First-principles data

Task: estimate the optB88-vdW result for CsNa2VO4 (I-42m, No. 121).
Answer: ΔHf -2.49 eV atom⁻¹

Task: estimate the r2SCAN meta-GGA result for RhNi6Ag (P4/mmm, No. 123) (remark: doubtful: it includes the strain energy of another functional's geometry).
Answer: ΔHf 0.12 eV atom⁻¹